Simulation summary

When monoclinic ScBr2I [C2/m] (ε_biax = +1.2% in the (001) plane) is calculated with rev-vdW-DF2, the theoretical band gap is 2.30 eV.
We ran rMS-RPBEl on orthorhombic Pb2SnS3 [Pmmn] ((001) plane strained biaxially by +1%, remaining dimensions unchanged) and found that its theoretical band gap is 0.85 eV.
When orthorhombic In5AlP3Sb3 [Amm2] (+1.6% axial strain in the [010] direction) is calculated with HSE06 hybrid DFT, the theoretical band gap is 0.00 eV.
We ran PBEsol+DMFT on VGe2 [P6222] (+1% biaxial strain in the (0001) plane) and found that its theoretical band gap is 0.00 eV.
We ran MN12-SX on hexagonal LaInGa [P63/mmc] and found that its theoretical band gap is 0.00 eV.
When trigonal Li2SnF6 [P-31m] is calculated with r2SCAN meta-GGA, the theoretical band gap is 6.25 eV.
We ran v2-sregTM on rutile IrO2 (under +6.75% shear between [110] and [001]) and found that its theoretical band gap is 0.00 eV. Experimentally, unstrained IrO2 (rutile, P42/mnm) has a band gap of 0 eV (metallic, no gap).
We ran HSE06@PBE on KO3I [P21/m] and found that its theoretical band gap is 4.07 eV. As measured, KO3I (P1) has an optical gap of 4.02 eV (single crystal, 298 K, optical absorption edge).
When monoclinic Ge4SSeTe2 [C2/m] is calculated with HSE06 hybrid DFT, the theoretical band gap is 0.39 eV.
We ran HSE06 hybrid DFT on Ba2RuPbS6 [P4/mmm] and found that its theoretical band gap is 0.00 eV.
We ran GW (G0W0 from HSE06) on trigonal Ba3CaHf2Se8 [P-3m1] and found that its theoretical band gap is 3.28 eV.
When trigonal Tl6OSe2 [P-3m1] is calculated with HSE06 hybrid DFT, the theoretical band gap is 0.78 eV.